{"compound": "trigonal In₃Ga₃S₃TeSe₂", "space_group": "P31m, No. 157", "method": "rVV10", "bulk modulus K [GPa]": 29}
{"compound": "LiHgBr3", "space_group": "C2/m", "system": "+0.5% biaxial strain in the (001) plane", "method": "CHGNet 0.3.0+D3(BJ) (machine-learned potential)", "remark": "without LO-TO splitting", "top zone-centre optical mode [1/cm]": 224}
{"compound": "trigonal Rb₂InScS₄", "space_group": "P3̄m1, No. 164", "method": "r2SCAN meta-GGA", "mean atomic volume [Å^3/atom]": 24.8}
{"compound": "InGaAsSb", "space_group": "P-4m2", "method": "PET-OMat-S (machine-learned potential)", "mean atomic volume [Å^3/atom]": 29.9}